{"compound": "gas-phase reaction between Ta(CH₃)₃Cl₂ and SiCl₃ yielding Ta(CH₃)₃Cl and SiCl₄ by abstraction", "method": "ωB97M-V//ωB97X-D3(BJ)", "remark": "this method missed its lab check on transition metals' reaction enthalpies; strong spin-orbit coupling is left out", "ΔrH(298 K) [kJ/mol]": -46.5, "ΔG of reaction at 100 °C and 1 bar [kJ/mol]": -50.2, "ΔG of reaction at 200 °C and 1 bar [kJ/mol]": -51.9, "ΔG of reaction at 300 °C and 1 bar [kJ/mol]": -53.8, "ΔG of reaction at 400 °C and 1 bar [kJ/mol]": -55.8}